{"compound": "S for Si in the film (site 6, with 7 Ti and 2 Si as neighbours) at a contact of amorphous Ti0.50Si0.50 on Si, wide sample 3", "method": "HSE06+SOC", "segregation energy from the bulk [eV]": -1.75, "shift of the electron barrier [eV]": 0.035}
{"compound": "Al for Ge in plane 3 (site 4, with 3 Ge and 1 Si as neighbours) at a contact of amorphous Ti0.62(Si,Ge)0.38 on Si0.5Ge0.5, sample 2", "method": "HSE06+SOC", "segregation energy from the bulk [eV]": -0.7, "shift of the electron barrier [eV]": 0.497}
{"compound": "Si-site B at the junction of amorphous Ti0.50Si0.50 with Si (sample no. 14, layer 1, site no. 3, local environment: 4 Ti, 2 Si)", "method": "r2SCAN (VASP, relaxed, k points: 4)", "segregation energy from the bulk [eV]": 0.3, "shift of the electron barrier [eV]": 0.240, "volume added by the dopant [Å³]": -20.7}
{"compound": "P substituting for Ge in the amorphous Ti0.50(Si,Ge)0.50 contact film on Si0.5Ge0.5 (site 6 with 5 Ti, 1 Ge and 1 Si neighbors, wide sample 4)", "method": "HSE06+SOC", "segregation energy from the bulk [eV]": -1.20, "shift of the electron barrier [eV]": 0.004}
{"compound": "a-Co0.50Si0.50/Si (contact sample 2, dopant: P_Si, plane 4, site 2, NN: 4 Si)", "method": "r2SCAN (our DFT code, on VASP's structure)", "segregation energy from the bulk [eV]": -0.57, "shift of the electron barrier [eV]": -0.840}
{"compound": "wide sample 9 of the contact of amorphous Ti0.50(Si,Ge)0.50 on Si0.5Ge0.5 with Ge replaced by C at plane 2, site 5 (3 Ge and 1 Si neighbours)", "method": "HSE06+SOC", "segregation energy from the bulk [eV]": 0.27, "shift of the electron barrier [eV]": 0.022}
{"compound": "Si-site Ga at the junction of amorphous Co0.50Si0.50 with Si (sample no. 1, layer 1, site no. 2, local environment: 3 Co, 4 Si)", "method": "HSE06 (our DFT code, unrelaxed, k points: 2)", "segregation energy from the bulk [eV]": -0.63, "shift of the electron barrier [eV]": 0.04}
{"compound": "Si-site Sb at the junction of amorphous Ti0.50Si0.50 with Si (sample no. 7, layer 2, site no. 2, local environment: 1 Ti, 4 Si)", "method": "HSE06 (VASP, unrelaxed, k points: 2, spin orbit: False)", "segregation energy from the bulk [eV]": -0.73, "shift of the electron barrier [eV]": -0.310}
{"compound": "sample 3 of the Si0.5Ge0.5/amorphous Ti0.62(Si,Ge)0.38 junction with Si replaced by Sn at site 1 of plane 1 (neighbour shell of 3 Ti, 2 Ge and 1 Si)", "method": "r2SCAN (VASP, relaxed, force limit: 0.1, k points: 4, spin orbit: False)", "segregation energy from the bulk [eV]": -0.38, "shift of the electron barrier [eV]": -0.06, "volume added by the dopant [Å³]": 8.03}
{"compound": "As for Si in plane 2 (site 3, with 1 Ti, 3 Ge and 1 Si as neighbours) at a contact of amorphous Ti0.33(Si,Ge)0.67 on Si0.5Ge0.5, sample 4", "method": "HSE06+SOC", "segregation energy from the bulk [eV]": -0.53, "shift of the electron barrier [eV]": -0.287}
{"compound": "Sn for Si in plane 2 (site 2, with 4 Si as neighbours) at a contact of amorphous Ti0.33Si0.67 on Si, sample 4", "method": "r2SCAN (VASP, unrelaxed, k points: 4, spin orbit: False)", "segregation energy from the bulk [eV]": -0.02, "shift of the electron barrier [eV]": -0.012}
{"compound": "As_Si at the a-Ti0.50Si0.50/Si contact (plane 5, site 8, 4 Si neighbours, wide sample 1)", "method": "r2SCAN (our DFT code, on VASP's structure)", "segregation energy from the bulk [eV]": -0.24, "shift of the electron barrier [eV]": -0.337}
{"compound": "sulfur in place of germanium at site 3, coordinated to 4 Ti and 2 Si, inside the amorphous Ti0.33(Si,Ge)0.67 layer contacting the Si0.5Ge0.5 substrate (sample 3)", "method": "HSE06+SOC", "segregation energy from the bulk [eV]": -3.32, "shift of the electron barrier [eV]": 0.314}
{"compound": "Si-site Sb at the junction of amorphous Co0.50Si0.50 with Si (sample no. 2, layer 1, site no. 1, local environment: 1 Co, 3 Si)", "method": "HSE06+SOC", "segregation energy from the bulk [eV]": -1.16, "shift of the electron barrier [eV]": -0.230}
{"compound": "a-Ti0.50Si0.50/Si (contact sample 14, dopant: Se_Si, plane 2, site 1, NN: 4 Si)", "method": "r2SCAN (VASP, unrelaxed, k points: 4)", "segregation energy from the bulk [eV]": -1.50, "shift of the electron barrier [eV]": -0.260}
{"compound": "a-Co0.50Si0.50/Si (contact sample 1, dopant: As_Si, plane 4, site 1, NN: 4 Si)", "method": "r2SCAN (VASP, unrelaxed, k points: 4)", "segregation energy from the bulk [eV]": -0.65, "shift of the electron barrier [eV]": -0.570}
{"compound": "Sb_Si at the a-Ti0.33(Si,Ge)0.67/Si0.5Ge0.5 contact (sample 2, plane 1, site 1, neighbours: 2 Ge, 2 Si)", "method": "HSE06+SOC", "segregation energy from the bulk [eV]": -1.03, "shift of the electron barrier [eV]": -0.299}
{"compound": "a-Ni0.50Si0.50/Si (contact sample 3, dopant: P_Si, plane 2, site 1, NN: 4 Si)", "method": "r2SCAN (our DFT code, on VASP's structure, k points: 4)", "segregation energy from the bulk [eV]": -1.00, "shift of the electron barrier [eV]": -0.559}
{"compound": "wide sample 3 of the Si0.5Ge0.5/amorphous Ti0.50(Si,Ge)0.50 interface with Se in place of Si at site 3 of layer 5 (surrounded by 1 Ge and 3 Si)", "method": "HSE06+SOC", "segregation energy from the bulk [eV]": -0.82, "shift of the electron barrier [eV]": -0.716}
{"compound": "sample 18 of the Si0.5Ge0.5/amorphous Ti0.50(Si,Ge)0.50 junction with Si replaced by B at site 1 of plane 1 (neighbour shell of 1 Ti, 1 Ge and 3 Si)", "method": "r2SCAN (VASP, relaxed, k points: 4)", "segregation energy from the bulk [eV]": -0.68, "shift of the electron barrier [eV]": 0.160, "volume added by the dopant [Å³]": -8.78}
{"compound": "a-Ni0.50Si0.50/Si (contact sample 1, dopant: Sb_Si, plane 4, site 1, NN: 4 Si)", "method": "r2SCAN (VASP, relaxed, k points: 4, spin orbit: False)", "segregation energy from the bulk [eV]": -0.29, "shift of the electron barrier [eV]": -0.708, "volume added by the dopant [Å³]": 7.07}
{"compound": "sample 3 of the Si0.5Ge0.5/amorphous Ti0.62(Si,Ge)0.38 junction with Si replaced by In at site 1 of plane 1 (neighbour shell of 3 Ti, 2 Ge and 1 Si)", "method": "r2SCAN (VASP, unrelaxed, k points: 2)", "segregation energy from the bulk [eV]": -0.81, "shift of the electron barrier [eV]": 0.029}
{"compound": "a-Ni0.50Ge0.50/Ge (contact sample 3, dopant: P_Ge, plane 2, site 1, NN: 4 Ge)", "method": "r2SCAN (VASP, relaxed)", "segregation energy from the bulk [eV]": -0.62, "shift of the electron barrier [eV]": -0.379, "volume added by the dopant [Å³]": -1.66}
{"compound": "Al for Si in plane 3 (site 1, with 4 Si as neighbours) at a contact of amorphous Ti0.50Si0.50 on Si, sample 11", "method": "r2SCAN (our DFT code, unrelaxed)", "segregation energy from the bulk [eV]": -0.64, "shift of the electron barrier [eV]": 0.285}
{"compound": "C for Si in plane 1 (site 3, with 2 Ti and 3 Si as neighbours) at a contact of amorphous Ti0.50Si0.50 on Si, sample 4", "method": "HSE06+SOC", "segregation energy from the bulk [eV]": -0.71, "shift of the electron barrier [eV]": -0.021}
{"compound": "a-Ni0.50Si0.50/Si (contact sample 4, dopant: Al_Si, plane 2, site 3, NN: 4 Si)", "method": "r2SCAN (our DFT code, on VASP's structure, k points: 4)", "segregation energy from the bulk [eV]": -0.21, "shift of the electron barrier [eV]": 0.166}
{"compound": "As for Ge in plane 3 (site 1, with 4 Ge as neighbours) at a contact of amorphous Ti0.50Ge0.50 on Ge, sample 2", "method": "r2SCAN (VASP, unrelaxed, k points: 2)", "segregation energy from the bulk [eV]": -0.42, "shift of the electron barrier [eV]": -0.506}
{"compound": "Ga substituting for Ge in the amorphous Ti0.50(Si,Ge)0.50 contact film on Si0.5Ge0.5 (site 11 with 4 Ti, 2 Ge and 1 Si neighbors, wide sample 4)", "method": "HSE06+SOC", "segregation energy from the bulk [eV]": -0.92, "shift of the electron barrier [eV]": 0.014}
{"compound": "Ga-doped a-Ti0.50Si0.50/Si contact (sample 6, dopant on Si site 1 in the film, coordination 2 Ti + 4 Si)", "method": "r2SCAN (our DFT code, unrelaxed, k points: 2)", "segregation energy from the bulk [eV]": -0.73, "shift of the electron barrier [eV]": 0.123}
{"compound": "Si-site B at the junction of amorphous Co0.50Si0.50 with Si (sample no. 4, layer 1, site no. 3, local environment: 3 Co, 2 Si)", "method": "HSE06 (VASP, unrelaxed, k points: 2)", "segregation energy from the bulk [eV]": -0.76}
{"compound": "As for Si in plane 2 (site 1, with 4 Si as neighbours) at a contact of amorphous Ni0.50Si0.50 on Si, sample 3", "method": "HSE06+SOC", "segregation energy from the bulk [eV]": -1.06, "shift of the electron barrier [eV]": -0.668}
{"compound": "In for Si in plane 1 (site 1, with 3 Ti and 3 Si as neighbours) at a contact of amorphous Ti0.50Si0.50 on Si, sample 11", "method": "r2SCAN (our DFT code, unrelaxed, spin orbit: False)", "segregation energy from the bulk [eV]": -1.27, "shift of the electron barrier [eV]": 0.021}